Simulation summary

With r²SCAN+rVV10, we obtain for C$_{20}$H$_{14}$F$_{4}$I$_{2}$N$_{4}$O$_{2}$ [P$\bar{1}$] an electric field gradient V$_{zz}$ at O of -13.9 ×10²¹ V/m², an oxygen electric field gradient (EFG) asymmetry parameter of 0.37, an abs(C$_{Q}$) for O of 8.62 MHz, a highest zero-field quadrupole resonance frequency of the O nuclei of 2.52 MHz, an electric field gradient V$_{zz}$ at I of 131 ×10²¹ V/m² and an iodine electric field gradient (EFG) asymmetry parameter of 0.09. Calculations on ordered Hf$_{0.5}$Zr$_{0.5}$P [P6$_{3}$mc] with DFT (r2SCAN) yield an electric field gradient V$_{zz}$ at Hf of -8.19 ×10²¹ V/m², a hafnium electric field gradient (EFG) asymmetry parameter of 0.00, an abs(C$_{Q}$) for Hf of 667 MHz, a highest zero-field quadrupole resonance frequency of the Hf nuclei of 143 MHz, an electric field gradient V$_{zz}$ at Zr of -3.20 ×10²¹ V/m² and a zirconium electric field gradient (EFG) asymmetry parameter of 0.00. Calculations on TiAg9 [C2/m] with DFT (r2SCAN) yield an electric field gradient V$_{zz}$ at Ti of 2.44 ×10²¹ V/m², a titanium electric field gradient (EFG) asymmetry parameter of 0.55, an abs(C$_{Q}$) for Ti of 14.5 MHz and a highest zero-field quadrupole resonance frequency of the Ti nuclei of 3.02 MHz. Calculations on PaCuNaS$_{3}$ [Cmcm] with DFT (r2SCAN) yield an electric field gradient V$_{zz}$ at Na of -0.28 ×10²¹ V/m², a sodium electric field gradient (EFG) asymmetry parameter of 0.99, an abs(C$_{Q}$) for Na of 0.705 MHz, a highest zero-field quadrupole resonance frequency of the Na nuclei of 0.406 MHz, an electric field gradient V$_{zz}$ at Cu of -0.62 ×10²¹ V/m² and a copper electric field gradient (EFG) asymmetry parameter of 0.26. With DFT (r2SCAN), we obtain for CaSbS3 [Pnma] an electric field gradient V$_{zz}$ at Ca of -1.20 ×10²¹ V/m², a calcium electric field gradient (EFG) asymmetry parameter of 0.09, an abs(C$_{Q}$) for Ca of 1.18 MHz, a highest zero-field quadrupole resonance frequency of the Ca nuclei of 0.253 MHz, an electric field gradient V$_{zz}$ at Sb of -5.94 ×10²¹ V/m² and an antimony electric field gradient (EFG) asymmetry parameter of 0.03. With r²SCAN+U+rVV10, we obtain for MoAg$_{2}$CsBr$_{8}$ [P$\bar{1}$] an electric field gradient V$_{zz}$ at Mo of -1.46 ×10²¹ V/m², a molybdenum electric field gradient (EFG) asymmetry parameter of 0.52, an abs(C$_{Q}$) for Mo of 0.778 MHz and a highest zero-field quadrupole resonance frequency of the Mo nuclei of 0.223 MHz. Calculations on W5NiIr4 [P4/mmm] with DFT (r2SCAN) yield an electric field gradient V$_{zz}$ at Ni of -2.21 ×10²¹ V/m², a nickel electric field gradient (EFG) asymmetry parameter of 0.00, an abs(C$_{Q}$) for Ni of 8.66 MHz and a highest zero-field quadrupole resonance frequency of the Ni nuclei of 4.33 MHz. Calculations on Ru$_{4}$MnNb$_{3}$ [Pmmm] with DFT (r2SCAN) yield an electric field gradient V$_{zz}$ at Mn of -0.84 ×10²¹ V/m², a manganese electric field gradient (EFG) asymmetry parameter of 0.26, an abs(C$_{Q}$) for Mn of 6.73 MHz and a highest zero-field quadrupole resonance frequency of the Mn nuclei of 1.99 MHz. With DFT (r2SCAN), we obtain for CuScY$_{2}$ [P4mm] an electric field gradient V$_{zz}$ at Sc of 2.19 ×10²¹ V/m², a scandium electric field gradient (EFG) asymmetry parameter of 0.00, an abs(C$_{Q}$) for Sc of 11.6 MHz, a highest zero-field quadrupole resonance frequency of the Sc nuclei of 2.49 MHz, an electric field gradient V$_{zz}$ at Cu of -0.23 ×10²¹ V/m² and a copper electric field gradient (EFG) asymmetry parameter of 0.00. Calculations on La$_{4}$P$_{2}$Te [R$\bar{3}$m] with r²SCAN+rVV10 yield an electric field gradient V$_{zz}$ at P of 0.34 ×10²¹ V/m², a phosphorus electric field gradient (EFG) asymmetry parameter of 0.00, an electric field gradient V$_{zz}$ at Te of 2.36 ×10²¹ V/m² and a tellurium electric field gradient (EFG) asymmetry parameter of 0.00. Calculations on ThHfN2Se [P21/m] with DFT (r2SCAN) yield an electric field gradient V$_{zz}$ at Th of 16.1 ×10²¹ V/m², a thorium electric field gradient (EFG) asymmetry parameter of 0.76, an abs(C$_{Q}$) for Th of 1214 MHz, a highest zero-field quadrupole resonance frequency of the Th nuclei of 334 MHz, an electric field gradient V$_{zz}$ at Hf of 34.7 ×10²¹ V/m² and a hafnium electric field gradient (EFG) asymmetry parameter of 0.18. With DFT (r2SCAN), we obtain for IrLa$_{2}$CaSr [P4/mmm] an electric field gradient V$_{zz}$ at Sr of -0.61 ×10²¹ V/m², a strontium electric field gradient (EFG) asymmetry parameter of 0.00, an abs(C$_{Q}$) for Sr of 4.46 MHz, a highest zero-field quadrupole resonance frequency of the Sr nuclei of 0.744 MHz, an electric field gradient V$_{zz}$ at Ca of -6.29 ×10²¹ V/m² and a calcium electric field gradient (EFG) asymmetry parameter of 0.00. Calculations on RhNiP [P$\bar{6}$2m] with DFT (r2SCAN) yield an electric field gradient V$_{zz}$ at Ni of -1.92 ×10²¹ V/m², a nickel electric field gradient (EFG) asymmetry parameter of 0.01, an abs(C$_{Q}$) for Ni of 7.52 MHz, a highest zero-field quadrupole resonance frequency of the Ni nuclei of 3.76 MHz, an electric field gradient V$_{zz}$ at Rh of -2.85 ×10²¹ V/m² and a rhodium electric field gradient (EFG) asymmetry parameter of 0.33. Calculations on Ca$_{2}$CN$_{2}$I$_{2}$ [C2/m] with r²SCAN+rVV10 yield an electric field gradient V$_{zz}$ at N of 1.29 ×10²¹ V/m², a nitrogen electric field gradient (EFG) asymmetry parameter of 0.36, an abs(C$_{Q}$) for N of 0.636 MHz, a highest zero-field quadrupole resonance frequency of the N nuclei of 0.535 MHz, an electric field gradient V$_{zz}$ at I of 10.3 ×10²¹ V/m² and an iodine electric field gradient (EFG) asymmetry parameter of 0.23. With r²SCAN+rVV10, we obtain for TaFrBr$_{6}$ [C2/c] an electric field gradient V$_{zz}$ at Fr of -1.34 ×10²¹ V/m², a francium electric field gradient (EFG) asymmetry parameter of 0.11, an electric field gradient V$_{zz}$ at Ta of -1.54 ×10²¹ V/m², a tantalum electric field gradient (EFG) asymmetry parameter of 0.66, an abs(C$_{Q}$) for Ta of 118 MHz and a highest zero-field quadrupole resonance frequency of the Ta nuclei of 24.1 MHz. With DFT (r2SCAN), we obtain for CaGe2P2 [P42mc] an electric field gradient V$_{zz}$ at P of -6.96 ×10²¹ V/m² and a phosphorus electric field gradient (EFG) asymmetry parameter of 0.56.